First-principles data

DFT-r2SCAN run on In2Al3P5 in Cm, neutral phosphorus vacancy (site 3 of 5), 30-atom cell finished: mean outward shift of the defect site's first shell of neighbours = -0.243 Å, largest shift of a host atom = 0.408 Å
DFT-r2SCAN run on AlB2 in P6/mmm finished: lattice constant a = 2.994 Å, lattice constant c = 3.267 Å, density = 3.181 g/cm³, mean distance to the nearest neighbour = 1.945 Å, shortest distance between two atoms = 1.729 Å [measured: a = 3.01, c = 3.26 Å (AlB2 type), density 3.19 g/cm³ (298 K)]